First-principles data

Within DFT (PBEsol), Cu<sub>3</sub>Ni<sub>2</sub>Co<sub>2</sub> [Imm2] (uniaxial strain ∥ [001]: -0.5%) is found to have a DOS near E<sub>F</sub> (about ±0.2 eV) of 1.066 states/eV per atom, a near-E<sub>F</sub> spin polarization of -66.71 %, a maximum local spin moment of 1.666 μB, a ΔE vs. the undeformed cell of 0.194 meV atom⁻¹ and a uniaxial stress (tension positive) of -1.219 GPa. AgAlOSe [P4/nmm] was studied in LDA+U, where its DOS near E<sub>F</sub> (about ±0.2 eV) equals 0.196 states/eV per atom. WHf<sub>4</sub>N<sub>4</sub> [I4/m] was studied in OFR2, where its DOS near E<sub>F</sub> (about ±0.2 eV) equals 0.171 states/eV per atom. Within BLYP, Al<sub>4</sub>PtCo<sub>2</sub> [Imm2] is found to have a DOS near E<sub>F</sub> (about ±0.2 eV) of 0.473 states/eV per atom. AgNi<sub>3</sub>Al<sub>4</sub> [P-4m2] (uniaxial strain ∥ [001]: +1.6%) was studied in hybrid DFT (HSE06), where its DOS near E<sub>F</sub> (about ±0.2 eV) equals 0.223 states/eV per atom. Sr2Cr2O5 [Pmmm] (spins ferromagnetic) was studied in DFT-LDA (remark: doubtful), where its DOS near E<sub>F</sub> (about ±0.2 eV) equals 0.689 states/eV per atom, its near-E<sub>F</sub> spin polarization equals 64.38 % and its maximum local spin moment equals 2.212 μB. V3Mo3Sb2 [R32] was studied in DFT (PBEsol), where its DOS near E<sub>F</sub> (about ±0.2 eV) equals 0.634 states/eV per atom. Within r²SCAN+SOC, ZrBaN<sub>2</sub> [R-3m] is found to have a DOS near E<sub>F</sub> (about ±0.2 eV) of 0.075 states/eV per atom. Within hybrid DFT (HSE06), RuAu7 [Fm-3m] (on the lattice of RuIr7) is found to have a DOS near E<sub>F</sub> (about ±0.2 eV) of 0.494 states/eV per atom and a maximum local spin moment of 0.001 μB. TiNb<sub>3</sub>C<sub>2</sub>Ge<sub>2</sub> [P3m1] was studied in rMS-RPBEl, where its DOS near E<sub>F</sub> (about ±0.2 eV) equals 0.471 states/eV per atom. Ni5Al [P4/mmm] was studied in DFT (r2SCAN), where its DOS near E<sub>F</sub> (about ±0.2 eV) equals 1.010 states/eV per atom, its near-E<sub>F</sub> spin polarization equals -62.59 % and its maximum local spin moment equals 0.633 μB. Pd<sub>3</sub>Hf [Pm-3m] was studied in DFT (r2SCAN), where its DOS near E<sub>F</sub> (about ±0.2 eV) equals 0.179 states/eV per atom and its average v<sub>F</sub> equals 3.738 10⁵ m/s. Within rVV10, Y3CoAl3Si2 [P-62m] is found to have a DOS near E<sub>F</sub> (about ±0.2 eV) of 0.294 states/eV per atom, a modulus of rigidity (Hill average) of 70.62 GPa, a polycrystalline Young's modulus (Hill) of 169.7 GPa, an elastic tensor component C<sub>11</sub> of 164.7 GPa, an elastic tensor component C<sub>12</sub> of 46.36 GPa and an elastic tensor component C<sub>13</sub> of 63.53 GPa. Al<sub>4</sub>Mn<sub>2</sub>Sc [I4/mmm] was studied in r²SCAN+rVV10, where its DOS near E<sub>F</sub> (about ±0.2 eV) equals 0.469 states/eV per atom, its near-E<sub>F</sub> spin polarization equals -29.14 % and its maximum local spin moment equals 2.958 μB. Within WC, WTa<sub>2</sub>SiC<sub>4</sub> [P3m1] is found to have a DOS near E<sub>F</sub> (about ±0.2 eV) of 0.485 states/eV per atom. Bi<sub>2</sub>SnCd [Fm-3m] (at 6 GPa) was studied in HSEsol, where its DOS near E<sub>F</sub> (about ±0.2 eV) equals 0.498 states/eV per atom and its average v<sub>F</sub> equals 10.00 10⁵ m/s.